Relaxed structures from a DFT study of an adlayer of atomic N on Al/Cu-terminated η2-CuAl(001) (axes b < c < a)

They can include metastable forms and reference structures, such as a clean host or a free molecule. Learned potentials proposed many of the starting structures, and made any amorphous part.

A slab (Al60Cu55N10), relaxed in rev-vdW-DF2 with the first 80 atoms held:
125
Lattice="11.861 0 0 -5.7262 10.3872 0 0 0 25" pbc="T T F"
Al 3.222 1.439 6
Cu 5.719 1.651 6.026
Al -0.295 3.516 6
Cu 2.202 3.728 6.026
Al 8.048 5.594 6
Cu -1.315 5.806 6.026
Al 4.531 7.671 6
Cu 7.028 7.883 6.026
Al 1.013 9.749 6
Cu 3.511 9.961 6.026
Al 8.217 1.863 6.053
Al 4.699 3.94 6.053
Al 1.182 6.018 6.053
Al -2.335 8.095 6.053
Al 6.008 10.173 6.053
Cu 1.074 1.818 7.314
Cu 9.417 3.895 7.314
Cu 5.9 5.973 7.314
Cu 2.382 8.05 7.314
Cu -1.135 10.128 7.314
Cu 10.333 1.429 7.399
Cu 6.815 3.507 7.399
Cu 3.298 5.584 7.399
Cu -0.219 7.662 7.399
Cu -3.737 9.739 7.399
Al 5.745 1.694 8.638
Al 2.228 3.772 8.638
Al -1.29 5.849 8.638
Al 7.054 7.926 8.638
Al 3.536 10.004 8.638
Al 2.954 0.985 8.86
Al -0.563 3.063 8.86
Al 7.78 5.14 8.86
Al 4.263 7.217 8.86
Al 0.745 9.295 8.86
Al 0.163 0.276 9.083
Al 8.507 2.353 9.083
Al 4.989 4.431 9.083
Al 1.472 6.508 9.083
Al -2.046 8.586 9.083
Cu 7.436 0.541 10.321
Cu 3.919 2.618 10.321
Cu 0.401 4.696 10.321
Cu -3.116 6.773 10.321
Cu 5.227 8.851 10.321
Cu 4.834 0.152 10.406
Cu 1.317 2.229 10.406
Cu -2.201 4.307 10.406
Cu 6.143 6.384 10.406
Cu 2.625 8.462 10.406
Al 9.552 0.107 11.668
Cu 0.189 0.319 11.694
Al 2.686 0.531 11.72
Al 6.035 2.185 11.668
Cu 8.532 2.397 11.694
Al -0.832 2.608 11.72
Al 2.517 4.262 11.668
Cu 5.015 4.474 11.694
Al 7.512 4.686 11.72
Al -1 6.34 11.668
Cu 1.497 6.551 11.694
Al 3.995 6.763 11.72
Al -4.518 8.417 11.668
Cu -2.02 8.629 11.694
Al 0.477 8.841 11.72
Cu 7.404 0.486 12.982
Cu 3.886 2.564 12.982
Cu 0.369 4.641 12.982
Cu -3.148 6.718 12.982
Cu 5.195 8.796 12.982
Cu 4.802 0.097 13.067
Cu 1.284 2.175 13.067
Cu -2.233 4.252 13.067
Cu 6.111 6.33 13.067
Cu 2.593 8.407 13.067
Al 0.214 0.362 14.305
Al 8.557 2.44 14.305
Al 5.04 4.517 14.305
Al 1.523 6.595 14.305
Al -1.995 8.672 14.305
Al 3.556 9.965 14.547
Al 5.744 1.722 14.614
Al 2.21 3.76 14.595
Al -1.277 5.778 14.593
Al 6.987 7.944 14.586
Al -0.559 3.065 14.735
Al 7.751 5.122 14.701
Al 0.761 9.299 14.659
Al 2.982 1.051 14.82
Al 4.274 7.247 14.805
Cu 7.699 0.864 15.9
Cu -2.957 7.033 15.862
Cu -0.427 7.554 15.929
Cu 10.305 1.176 15.989
Cu 0.608 5.05 16.029
Cu 3.169 5.465 16.006
Cu -3.747 9.536 15.96
Cu 4.188 3.009 16.085
Cu 6.741 3.406 16.125
Cu 5.398 9.148 16.115
Cu 0.641 9.485 17.056
Cu -0.319 2.833 17.172
Cu 8.394 5.056 17.189
Cu 3.136 1.311 17.487
Al 8.896 2.695 17.474
N 3.636 4.292 17.648
Al 5.356 4.915 17.595
Cu 4.051 7.441 17.618
Al 7.177 7.616 17.568
N 5.048 10.332 17.737
Al 6.131 1.53 17.782
Al -1.191 5.77 17.872
Al 0.7 0.342 18.047
N 4.78 0.319 17.995
Al 1.9 3.859 18.027
N 5.742 6.624 18.031
Al -1.9 9.138 18.045
N 1.356 2.078 18.072
N -0.769 7.639 18.072
N 2.412 8.387 18.102
N -3.814 9.226 18.129
Al 3.235 10.037 18.052
N 7.948 1.219 18.19
N 0.683 5.301 18.179
Al 1.078 7.156 18.158

A slab (Al60Cu55N10), relaxed in rev-vdW-DF2 with the first 80 atoms held:
125
Lattice="11.861 0 0 -5.7262 10.3872 0 0 0 25" pbc="T T F"
Al 3.222 1.439 6
Cu 5.719 1.651 6.026
Al -0.295 3.516 6
Cu 2.202 3.728 6.026
Al 8.048 5.594 6
Cu -1.315 5.806 6.026
Al 4.531 7.671 6
Cu 7.028 7.883 6.026
Al 1.013 9.749 6
Cu 3.511 9.961 6.026
Al 8.217 1.863 6.053
Al 4.699 3.94 6.053
Al 1.182 6.018 6.053
Al -2.335 8.095 6.053
Al 6.008 10.173 6.053
Cu 1.074 1.818 7.314
Cu 9.417 3.895 7.314
Cu 5.9 5.973 7.314
Cu 2.382 8.05 7.314
Cu -1.135 10.128 7.314
Cu 10.333 1.429 7.399
Cu 6.815 3.507 7.399
Cu 3.298 5.584 7.399
Cu -0.219 7.662 7.399
Cu -3.737 9.739 7.399
Al 5.745 1.694 8.638
Al 2.228 3.772 8.638
Al -1.29 5.849 8.638
Al 7.054 7.926 8.638
Al 3.536 10.004 8.638
Al 2.954 0.985 8.86
Al -0.563 3.063 8.86
Al 7.78 5.14 8.86
Al 4.263 7.217 8.86
Al 0.745 9.295 8.86
Al 0.163 0.276 9.083
Al 8.507 2.353 9.083
Al 4.989 4.431 9.083
Al 1.472 6.508 9.083
Al -2.046 8.586 9.083
Cu 7.436 0.541 10.321
Cu 3.919 2.618 10.321
Cu 0.401 4.696 10.321
Cu -3.116 6.773 10.321
Cu 5.227 8.851 10.321
Cu 4.834 0.152 10.406
Cu 1.317 2.229 10.406
Cu -2.201 4.307 10.406
Cu 6.143 6.384 10.406
Cu 2.625 8.462 10.406
Al 9.552 0.107 11.668
Cu 0.189 0.319 11.694
Al 2.686 0.531 11.72
Al 6.035 2.185 11.668
Cu 8.532 2.397 11.694
Al -0.832 2.608 11.72
Al 2.517 4.262 11.668
Cu 5.015 4.474 11.694
Al 7.512 4.686 11.72
Al -1 6.34 11.668
Cu 1.497 6.551 11.694
Al 3.995 6.763 11.72
Al -4.518 8.417 11.668
Cu -2.02 8.629 11.694
Al 0.477 8.841 11.72
Cu 7.404 0.486 12.982
Cu 3.886 2.564 12.982
Cu 0.369 4.641 12.982
Cu -3.148 6.718 12.982
Cu 5.195 8.796 12.982
Cu 4.802 0.097 13.067
Cu 1.284 2.175 13.067
Cu -2.233 4.252 13.067
Cu 6.111 6.33 13.067
Cu 2.593 8.407 13.067
Al 0.214 0.362 14.305
Al 8.557 2.44 14.305
Al 5.04 4.517 14.305
Al 1.523 6.595 14.305
Al -1.995 8.672 14.305
Al 3.524 9.976 14.543
Al 5.687 1.737 14.607
Al 2.294 3.741 14.59
Al -1.327 5.789 14.582
Al 7.022 7.916 14.627
Al -0.536 3.054 14.747
Al 7.764 5.174 14.697
Al 0.737 9.313 14.742
Al 2.983 1.046 14.773
Al 4.265 7.281 14.801
Cu 7.643 0.861 15.905
Cu 0.602 5.005 15.895
Cu -3.813 9.607 15.936
Cu 10.245 1.22 15.986
Cu 6.744 3.345 16.029
Cu 3.259 5.43 16.012
Cu -0.36 7.473 15.978
Cu -2.875 7.116 16.061
Cu 5.379 9.218 16.073
Cu 4.234 3.162 16.371
Cu 8.284 5.008 17.047
Cu 3.125 1.224 17.342
Cu -0.468 2.941 17.323
Al 5.546 5.086 17.255
Cu 0.671 9.282 17.286
Al 1.714 6.848 17.496
Cu 4.134 7.481 17.545
Al 7.044 7.752 17.536
Al 8.74 2.687 17.593
N 10.686 0.086 17.723
Al 5.958 1.424 17.741
Al 1.956 3.798 17.726
N -1.51 7.306 17.732
N 4.765 0.065 17.978
Al 0.613 0.413 18.025
N 1.325 2.094 17.985
N 2.425 8.445 18.038
Al -2.09 9.026 18.024
Al 3.177 10.109 18.049
N -2.036 4.077 18.064
Al -0.974 5.561 18.056
N 5.767 6.634 18.136
N -3.952 9.317 18.141
N 7.784 1.222 18.222
N 0.887 5.31 18.161

A slab (Al60Cu55N10), relaxed in rev-vdW-DF2 with the first 80 atoms held:
125
Lattice="11.861 0 0 -5.7262 10.3872 0 0 0 25" pbc="T T F"
Al 3.222 1.439 6
Cu 5.719 1.651 6.026
Al -0.295 3.516 6
Cu 2.202 3.728 6.026
Al 8.048 5.594 6
Cu -1.315 5.806 6.026
Al 4.531 7.671 6
Cu 7.028 7.883 6.026
Al 1.013 9.749 6
Cu 3.511 9.961 6.026
Al 8.217 1.863 6.053
Al 4.699 3.94 6.053
Al 1.182 6.018 6.053
Al -2.335 8.095 6.053
Al 6.008 10.173 6.053
Cu 1.074 1.818 7.314
Cu 9.417 3.895 7.314
Cu 5.9 5.973 7.314
Cu 2.382 8.05 7.314
Cu -1.135 10.128 7.314
Cu 10.333 1.429 7.399
Cu 6.815 3.507 7.399
Cu 3.298 5.584 7.399
Cu -0.219 7.662 7.399
Cu -3.737 9.739 7.399
Al 5.745 1.694 8.638
Al 2.228 3.772 8.638
Al -1.29 5.849 8.638
Al 7.054 7.926 8.638
Al 3.536 10.004 8.638
Al 2.954 0.985 8.86
Al -0.563 3.063 8.86
Al 7.78 5.14 8.86
Al 4.263 7.217 8.86
Al 0.745 9.295 8.86
Al 0.163 0.276 9.083
Al 8.507 2.353 9.083
Al 4.989 4.431 9.083
Al 1.472 6.508 9.083
Al -2.046 8.586 9.083
Cu 7.436 0.541 10.321
Cu 3.919 2.618 10.321
Cu 0.401 4.696 10.321
Cu -3.116 6.773 10.321
Cu 5.227 8.851 10.321
Cu 4.834 0.152 10.406
Cu 1.317 2.229 10.406
Cu -2.201 4.307 10.406
Cu 6.143 6.384 10.406
Cu 2.625 8.462 10.406
Al 9.552 0.107 11.668
Cu 0.189 0.319 11.694
Al 2.686 0.531 11.72
Al 6.035 2.185 11.668
Cu 8.532 2.397 11.694
Al -0.832 2.608 11.72
Al 2.517 4.262 11.668
Cu 5.015 4.474 11.694
Al 7.512 4.686 11.72
Al -1 6.34 11.668
Cu 1.497 6.551 11.694
Al 3.995 6.763 11.72
Al -4.518 8.417 11.668
Cu -2.02 8.629 11.694
Al 0.477 8.841 11.72
Cu 7.404 0.486 12.982
Cu 3.886 2.564 12.982
Cu 0.369 4.641 12.982
Cu -3.148 6.718 12.982
Cu 5.195 8.796 12.982
Cu 4.802 0.097 13.067
Cu 1.284 2.175 13.067
Cu -2.233 4.252 13.067
Cu 6.111 6.33 13.067
Cu 2.593 8.407 13.067
Al 0.214 0.362 14.305
Al 8.557 2.44 14.305
Al 5.04 4.517 14.305
Al 1.523 6.595 14.305
Al -1.995 8.672 14.305
Al 3.561 9.989 14.548
Al 5.69 1.704 14.618
Al 2.276 3.766 14.594
Al 7.742 5.121 14.63
Al -1.257 5.772 14.574
Al 6.969 7.963 14.577
Al 0.765 9.298 14.673
Al 2.97 1.031 14.777
Al -0.502 3.064 14.807
Al 4.243 7.274 14.815
Cu -2.955 7.044 15.841
Cu 7.693 0.876 15.889
Cu -0.409 7.527 15.926
Cu 10.313 1.215 16.034
Cu 6.748 3.338 16.02
Cu -3.752 9.526 15.977
Cu 0.581 5.036 16.062
Cu 3.156 5.496 16.094
Cu 5.382 9.177 16.125
Cu 4.231 3.13 16.273
Cu 8.127 5.082 17.071
Cu 0.743 9.415 17.088
Al 5.512 5.07 17.212
Cu 3.186 1.165 17.324
Al 8.735 2.711 17.544
Cu -0.404 2.981 17.477
Al -1.437 5.753 17.568
Cu 4 7.506 17.617
Al 7.198 7.568 17.588
Al 2.166 3.561 17.65
N 10.735 -0.001 17.757
Al 6.007 1.438 17.751
N 1.708 5.338 17.758
N 4.803 0.085 17.938
N 1.309 1.994 18.044
N -2.01 4.074 18.008
N 5.665 6.683 18.001
Al -1.866 8.91 18.044
Al 0.69 0.27 18.053
Al 1.178 7.064 18.122
N 2.353 8.467 18.076
N -3.797 9.162 18.146
Al 3.194 10.106 18.081
N 7.829 1.245 18.24
N -0.713 7.365 18.194

A slab (Al60Cu55N13), relaxed in rev-vdW-DF2 with the first 80 atoms held:
128
Lattice="11.861 0 0 -5.7262 10.3872 0 0 0 25" pbc="T T F"
Al 3.222 1.439 6
Cu 5.719 1.651 6.026
Al -0.295 3.516 6
Cu 2.202 3.728 6.026
Al 8.048 5.594 6
Cu -1.315 5.806 6.026
Al 4.531 7.671 6
Cu 7.028 7.883 6.026
Al 1.013 9.749 6
Cu 3.511 9.961 6.026
Al 8.217 1.863 6.053
Al 4.699 3.94 6.053
Al 1.182 6.018 6.053
Al -2.335 8.095 6.053
Al 6.008 10.173 6.053
Cu 1.074 1.818 7.314
Cu 9.417 3.895 7.314
Cu 5.9 5.973 7.314
Cu 2.382 8.05 7.314
Cu -1.135 10.128 7.314
Cu 10.333 1.429 7.399
Cu 6.815 3.507 7.399
Cu 3.298 5.584 7.399
Cu -0.219 7.662 7.399
Cu -3.737 9.739 7.399
Al 5.745 1.694 8.638
Al 2.228 3.772 8.638
Al -1.29 5.849 8.638
Al 7.054 7.926 8.638
Al 3.536 10.004 8.638
Al 2.954 0.985 8.86
Al -0.563 3.063 8.86
Al 7.78 5.14 8.86
Al 4.263 7.217 8.86
Al 0.745 9.295 8.86
Al 0.163 0.276 9.083
Al 8.507 2.353 9.083
Al 4.989 4.431 9.083
Al 1.472 6.508 9.083
Al -2.046 8.586 9.083
Cu 7.436 0.541 10.321
Cu 3.919 2.618 10.321
Cu 0.401 4.696 10.321
Cu -3.116 6.773 10.321
Cu 5.227 8.851 10.321
Cu 4.834 0.152 10.406
Cu 1.317 2.229 10.406
Cu -2.201 4.307 10.406
Cu 6.143 6.384 10.406
Cu 2.625 8.462 10.406
Al 9.552 0.107 11.668
Cu 0.189 0.319 11.694
Al 2.686 0.531 11.72
Al 6.035 2.185 11.668
Cu 8.532 2.397 11.694
Al -0.832 2.608 11.72
Al 2.517 4.262 11.668
Cu 5.015 4.474 11.694
Al 7.512 4.686 11.72
Al -1 6.34 11.668
Cu 1.497 6.551 11.694
Al 3.995 6.763 11.72
Al -4.518 8.417 11.668
Cu -2.02 8.629 11.694
Al 0.477 8.841 11.72
Cu 7.404 0.486 12.982
Cu 3.886 2.564 12.982
Cu 0.369 4.641 12.982
Cu -3.148 6.718 12.982
Cu 5.195 8.796 12.982
Cu 4.802 0.097 13.067
Cu 1.284 2.175 13.067
Cu -2.233 4.252 13.067
Cu 6.111 6.33 13.067
Cu 2.593 8.407 13.067
Al 0.214 0.362 14.305
Al 8.557 2.44 14.305
Al 5.04 4.517 14.305
Al 1.523 6.595 14.305
Al -1.995 8.672 14.305
Al 2.235 3.797 14.546
Al 7.068 7.953 14.509
Al 2.873 1.112 14.603
Al -1.309 5.85 14.635
Al 3.612 10.02 14.564
Al 5.71 1.611 14.719
Al 7.896 5.128 14.745
Al -0.533 3.13 14.822
Al 4.19 7.343 14.788
Al 0.824 9.324 14.862
Cu -3.743 9.62 15.805
Cu 10.322 1.312 16.032
Cu 4.094 2.983 16.035
Cu 6.77 3.366 15.981
Cu 3.165 5.466 15.975
Cu 6.017 6.125 16.025
Cu -0.382 7.534 16.022
Cu 7.785 0.847 16.107
Cu 0.576 5.014 16.116
Cu -3.086 7.12 16.082
Cu 5.531 9.169 16.062
Cu 4.157 0.426 16.456
N 1.935 5.32 17.63
Cu 4.082 7.154 17.577
N -3.082 10.086 17.571
N 9.166 1.104 17.682
Cu -0.52 3.263 17.677
Cu 1.183 9.588 17.738
Al 1.022 0.467 17.906
N 1.015 2.269 17.999
Al 8.64 2.86 17.989
Al 2.316 3.534 17.963
Al 1.389 7.024 18.019
Al 3.982 9.758 18.045
N 6.813 3.068 18.095
N -2.063 4.247 18.082
Al 5.554 4.453 18.107
Al -1.897 6.042 18.112
N 5.735 6.26 18.056
N -0.461 7.32 18.083
Al 6.866 7.735 18.127
N 2.675 8.399 18.117
Al -1.771 8.836 18.124
N -0.48 10.377 18.146
Al 5.384 1.823 18.167
N 4.125 3.231 18.195
N -3.167 7.392 18.205
N 5.884 9.423 18.163

A slab (Al60Cu55N13), relaxed in rev-vdW-DF2 with the first 80 atoms held:
128
Lattice="11.861 0 0 -5.7262 10.3872 0 0 0 25" pbc="T T F"
Al 3.222 1.439 6
Cu 5.719 1.651 6.026
Al -0.295 3.516 6
Cu 2.202 3.728 6.026
Al 8.048 5.594 6
Cu -1.315 5.806 6.026
Al 4.531 7.671 6
Cu 7.028 7.883 6.026
Al 1.013 9.749 6
Cu 3.511 9.961 6.026
Al 8.217 1.863 6.053
Al 4.699 3.94 6.053
Al 1.182 6.018 6.053
Al -2.335 8.095 6.053
Al 6.008 10.173 6.053
Cu 1.074 1.818 7.314
Cu 9.417 3.895 7.314
Cu 5.9 5.973 7.314
Cu 2.382 8.05 7.314
Cu -1.135 10.128 7.314
Cu 10.333 1.429 7.399
Cu 6.815 3.507 7.399
Cu 3.298 5.584 7.399
Cu -0.219 7.662 7.399
Cu -3.737 9.739 7.399
Al 5.745 1.694 8.638
Al 2.228 3.772 8.638
Al -1.29 5.849 8.638
Al 7.054 7.926 8.638
Al 3.536 10.004 8.638
Al 2.954 0.985 8.86
Al -0.563 3.063 8.86
Al 7.78 5.14 8.86
Al 4.263 7.217 8.86
Al 0.745 9.295 8.86
Al 0.163 0.276 9.083
Al 8.507 2.353 9.083
Al 4.989 4.431 9.083
Al 1.472 6.508 9.083
Al -2.046 8.586 9.083
Cu 7.436 0.541 10.321
Cu 3.919 2.618 10.321
Cu 0.401 4.696 10.321
Cu -3.116 6.773 10.321
Cu 5.227 8.851 10.321
Cu 4.834 0.152 10.406
Cu 1.317 2.229 10.406
Cu -2.201 4.307 10.406
Cu 6.143 6.384 10.406
Cu 2.625 8.462 10.406
Al 9.552 0.107 11.668
Cu 0.189 0.319 11.694
Al 2.686 0.531 11.72
Al 6.035 2.185 11.668
Cu 8.532 2.397 11.694
Al -0.832 2.608 11.72
Al 2.517 4.262 11.668
Cu 5.015 4.474 11.694
Al 7.512 4.686 11.72
Al -1 6.34 11.668
Cu 1.497 6.551 11.694
Al 3.995 6.763 11.72
Al -4.518 8.417 11.668
Cu -2.02 8.629 11.694
Al 0.477 8.841 11.72
Cu 7.404 0.486 12.982
Cu 3.886 2.564 12.982
Cu 0.369 4.641 12.982
Cu -3.148 6.718 12.982
Cu 5.195 8.796 12.982
Cu 4.802 0.097 13.067
Cu 1.284 2.175 13.067
Cu -2.233 4.252 13.067
Cu 6.111 6.33 13.067
Cu 2.593 8.407 13.067
Al 0.214 0.362 14.305
Al 8.557 2.44 14.305
Al 5.04 4.517 14.305
Al 1.523 6.595 14.305
Al -1.995 8.672 14.305
Al 5.762 1.722 14.508
Al -1.271 5.867 14.547
Al 2.238 3.754 14.636
Al 7.931 5.131 14.604
Al 3.513 10.078 14.565
Al 2.886 1.082 14.745
Al 6.998 7.857 14.718
Al -0.518 3.122 14.823
Al 0.888 9.293 14.789
Al 4.252 7.301 14.864
Cu 6.715 3.445 15.807
Cu 10.235 1.364 16.034
Cu 3.266 5.38 16.023
Cu -2.881 7.103 16.035
Cu -0.258 7.485 15.974
Cu -3.838 9.631 15.981
Cu -1.062 10.306 16.026
Cu 7.568 0.962 16.064
Cu 4.209 2.813 16.084
Cu 0.596 5.001 16.118
Cu 5.327 9.306 16.109
Cu 6.707 5.927 16.454
N 6.804 4.253 17.572
N 0.207 6.34 17.63
Cu 0.778 9.113 17.568
N 10.611 0.253 17.684
Cu -0.408 3.198 17.68
Cu 4.307 7.746 17.742
Al 8.259 3.201 17.908
Al 0.543 0.639 17.991
N -2.02 4.062 18.001
Al -1.541 5.813 17.963
Al 1.962 6.689 18.019
Al 3.106 10.28 18.047
Al 5.667 1.439 18.131
N 1.199 2.323 18.085
Al 2.69 3.336 18.115
Al 5.076 4.796 18.125
N 3.116 5.211 18.084
N 5.801 6.67 18.146
N 2.546 8.479 18.117
Al -2.299 9.093 18.108
N -4.12 9.527 18.096
N -0.804 10.124 18.058
N 7.619 1.395 18.166
N 4.486 2.876 18.209
N -2.679 7.251 18.194
Al 7.341 7.674 18.167

A slab (Al60Cu55N13), relaxed in rev-vdW-DF2 with the first 80 atoms held:
128
Lattice="11.861 0 0 -5.7262 10.3872 0 0 0 25" pbc="T T F"
Al 3.222 1.439 6
Cu 5.719 1.651 6.026
Al -0.295 3.516 6
Cu 2.202 3.728 6.026
Al 8.048 5.594 6
Cu -1.315 5.806 6.026
Al 4.531 7.671 6
Cu 7.028 7.883 6.026
Al 1.013 9.749 6
Cu 3.511 9.961 6.026
Al 8.217 1.863 6.053
Al 4.699 3.94 6.053
Al 1.182 6.018 6.053
Al -2.335 8.095 6.053
Al 6.008 10.173 6.053
Cu 1.074 1.818 7.314
Cu 9.417 3.895 7.314
Cu 5.9 5.973 7.314
Cu 2.382 8.05 7.314
Cu -1.135 10.128 7.314
Cu 10.333 1.429 7.399
Cu 6.815 3.507 7.399
Cu 3.298 5.584 7.399
Cu -0.219 7.662 7.399
Cu -3.737 9.739 7.399
Al 5.745 1.694 8.638
Al 2.228 3.772 8.638
Al -1.29 5.849 8.638
Al 7.054 7.926 8.638
Al 3.536 10.004 8.638
Al 2.954 0.985 8.86
Al -0.563 3.063 8.86
Al 7.78 5.14 8.86
Al 4.263 7.217 8.86
Al 0.745 9.295 8.86
Al 0.163 0.276 9.083
Al 8.507 2.353 9.083
Al 4.989 4.431 9.083
Al 1.472 6.508 9.083
Al -2.046 8.586 9.083
Cu 7.436 0.541 10.321
Cu 3.919 2.618 10.321
Cu 0.401 4.696 10.321
Cu -3.116 6.773 10.321
Cu 5.227 8.851 10.321
Cu 4.834 0.152 10.406
Cu 1.317 2.229 10.406
Cu -2.201 4.307 10.406
Cu 6.143 6.384 10.406
Cu 2.625 8.462 10.406
Al 9.552 0.107 11.668
Cu 0.189 0.319 11.694
Al 2.686 0.531 11.72
Al 6.035 2.185 11.668
Cu 8.532 2.397 11.694
Al -0.832 2.608 11.72
Al 2.517 4.262 11.668
Cu 5.015 4.474 11.694
Al 7.512 4.686 11.72
Al -1 6.34 11.668
Cu 1.497 6.551 11.694
Al 3.995 6.763 11.72
Al -4.518 8.417 11.668
Cu -2.02 8.629 11.694
Al 0.477 8.841 11.72
Cu 7.404 0.486 12.982
Cu 3.886 2.564 12.982
Cu 0.369 4.641 12.982
Cu -3.148 6.718 12.982
Cu 5.195 8.796 12.982
Cu 4.802 0.097 13.067
Cu 1.284 2.175 13.067
Cu -2.233 4.252 13.067
Cu 6.111 6.33 13.067
Cu 2.593 8.407 13.067
Al 0.214 0.362 14.305
Al 8.557 2.44 14.305
Al 5.04 4.517 14.305
Al 1.523 6.595 14.305
Al -1.995 8.672 14.305
Al 2.234 3.796 14.547
Al 7.069 7.953 14.51
Al 2.873 1.112 14.604
Al -1.309 5.851 14.635
Al 3.613 10.021 14.564
Al 5.709 1.611 14.719
Al 7.898 5.127 14.745
Al -0.534 3.131 14.822
Al 4.19 7.343 14.789
Al 0.823 9.324 14.864
Cu -3.743 9.62 15.807
Cu 10.323 1.312 16.034
Cu 4.094 2.982 16.035
Cu 6.77 3.365 15.981
Cu 3.163 5.465 15.975
Cu 6.016 6.123 16.025
Cu -0.382 7.534 16.023
Cu 7.786 0.848 16.108
Cu 0.575 5.013 16.117
Cu -3.084 7.121 16.083
Cu 5.532 9.169 16.063
Cu 4.159 0.425 16.455
N 1.935 5.318 17.629
Cu 4.085 7.154 17.572
N -3.08 10.086 17.572
N 9.167 1.103 17.684
Cu -0.52 3.262 17.68
Cu 1.186 9.587 17.738
Al 1.023 0.467 17.908
N 1.015 2.268 18.001
Al 8.641 2.859 17.991
Al 2.317 3.533 17.963
Al 1.391 7.023 18.019
Al 3.984 9.758 18.045
N 6.814 3.068 18.095
N -2.062 4.247 18.085
Al 5.555 4.453 18.109
Al -1.896 6.042 18.114
N 5.736 6.259 18.06
N -0.46 7.319 18.085
Al 6.867 7.734 18.13
N 2.677 8.397 18.116
Al -1.769 8.836 18.125
N -0.477 10.376 18.145
Al 5.385 1.822 18.167
N 4.126 3.23 18.196
N -3.166 7.393 18.207
N 5.885 9.422 18.165

A slab (Al60Cu55N13), relaxed in rev-vdW-DF2 with the first 80 atoms held:
128
Lattice="11.861 0 0 -5.7262 10.3872 0 0 0 25" pbc="T T F"
Al 3.222 1.439 6
Cu 5.719 1.651 6.026
Al -0.295 3.516 6
Cu 2.202 3.728 6.026
Al 8.048 5.594 6
Cu -1.315 5.806 6.026
Al 4.531 7.671 6
Cu 7.028 7.883 6.026
Al 1.013 9.749 6
Cu 3.511 9.961 6.026
Al 8.217 1.863 6.053
Al 4.699 3.94 6.053
Al 1.182 6.018 6.053
Al -2.335 8.095 6.053
Al 6.008 10.173 6.053
Cu 1.074 1.818 7.314
Cu 9.417 3.895 7.314
Cu 5.9 5.973 7.314
Cu 2.382 8.05 7.314
Cu -1.135 10.128 7.314
Cu 10.333 1.429 7.399
Cu 6.815 3.507 7.399
Cu 3.298 5.584 7.399
Cu -0.219 7.662 7.399
Cu -3.737 9.739 7.399
Al 5.745 1.694 8.638
Al 2.228 3.772 8.638
Al -1.29 5.849 8.638
Al 7.054 7.926 8.638
Al 3.536 10.004 8.638
Al 2.954 0.985 8.86
Al -0.563 3.063 8.86
Al 7.78 5.14 8.86
Al 4.263 7.217 8.86
Al 0.745 9.295 8.86
Al 0.163 0.276 9.083
Al 8.507 2.353 9.083
Al 4.989 4.431 9.083
Al 1.472 6.508 9.083
Al -2.046 8.586 9.083
Cu 7.436 0.541 10.321
Cu 3.919 2.618 10.321
Cu 0.401 4.696 10.321
Cu -3.116 6.773 10.321
Cu 5.227 8.851 10.321
Cu 4.834 0.152 10.406
Cu 1.317 2.229 10.406
Cu -2.201 4.307 10.406
Cu 6.143 6.384 10.406
Cu 2.625 8.462 10.406
Al 9.552 0.107 11.668
Cu 0.189 0.319 11.694
Al 2.686 0.531 11.72
Al 6.035 2.185 11.668
Cu 8.532 2.397 11.694
Al -0.832 2.608 11.72
Al 2.517 4.262 11.668
Cu 5.015 4.474 11.694
Al 7.512 4.686 11.72
Al -1 6.34 11.668
Cu 1.497 6.551 11.694
Al 3.995 6.763 11.72
Al -4.518 8.417 11.668
Cu -2.02 8.629 11.694
Al 0.477 8.841 11.72
Cu 7.404 0.486 12.982
Cu 3.886 2.564 12.982
Cu 0.369 4.641 12.982
Cu -3.148 6.718 12.982
Cu 5.195 8.796 12.982
Cu 4.802 0.097 13.067
Cu 1.284 2.175 13.067
Cu -2.233 4.252 13.067
Cu 6.111 6.33 13.067
Cu 2.593 8.407 13.067
Al 0.214 0.362 14.305
Al 8.557 2.44 14.305
Al 5.04 4.517 14.305
Al 1.523 6.595 14.305
Al -1.995 8.672 14.305
Al 5.735 1.677 14.584
Al 2.262 3.772 14.567
Al 7.772 5.126 14.554
Al -1.235 5.764 14.605
Al 6.953 7.933 14.605
Al 3.52 10.034 14.567
Al 2.955 1.016 14.752
Al -0.501 3.075 14.822
Al 4.243 7.278 14.822
Al 0.772 9.31 14.752
Cu -2.928 7.092 15.83
Cu 6.739 3.378 15.862
Cu 7.667 0.95 16.04
Cu 4.166 3.018 16.04
Cu -0.351 7.483 15.986
Cu -3.83 9.537 15.986
Cu 10.322 1.25 16.054
Cu 0.623 4.963 16.134
Cu 3.146 5.488 16.054
Cu 5.354 9.174 16.134
Cu 7.842 5.244 16.949
Cu 3.154 1.003 17.242
Cu 0.664 9.479 17.243
Cu -0.244 2.983 17.593
Cu 4.039 7.459 17.593
N 10.706 0.069 17.733
N 1.926 5.254 17.734
N 4.764 0.034 17.859
N 6.938 3.715 17.876
N -3.115 6.776 17.874
Al 0.637 0.383 18.046
Al 5.79 1.77 17.974
N 1.426 2.027 17.987
Al 2.487 3.517 18.039
Al -1.607 5.736 17.993
Al 1.336 6.975 18.047
Al 7.108 7.594 17.992
N 2.395 8.46 17.987
Al -1.984 8.69 17.954
Al 3.188 10.108 18.039
Al 8.557 2.889 18.052
N -1.793 3.916 18.122
Al 5.434 4.734 18.051
N 5.604 6.553 18.122
N -0.501 7.262 18.122
N -3.951 9.3 18.121
N 7.767 1.185 18.178
N 4.323 3.219 18.178
